Computed values

* C12 F23 Hg1 (space group P1̄, triclinic): rev-vdW-DF2 volume per atom 14 Å³ per atom
* Se8 Tb6 Th1 (space group Fm3̄m, cubic): r2SCAN volume per atom 25 Å³ per atom
* Sr2BeWO6 (space group Fm-3m): r2SCAN volume per atom 11 Å³ per atom
* Hg1 In2 S4 Se2 Sn1 (space group I4₁/amd, tetragonal): r2SCAN+rVV10 volume per atom 25 Å³ per atom